Crystal; Symmetry; Case; Functional; Ionization potential [eV]
HfSn2F8; C2/m, No. 12; (0 0 1) facet; r2SCAN+rVV10; 6.39